First-principles data

Compound	System	Theory	Remark	Mo-P distance (center to ligand) [Å]	P-Mo-P angle [degrees]
gaseous Mo(PMe3)2⁻	sextet, anion of: bis(trimethylphosphine)molybdenum	ωB97X-D3(BJ)	a ground state's spin is unsure; more diffuse functions might bind the anion more; the ion is at best metastable	2.363	97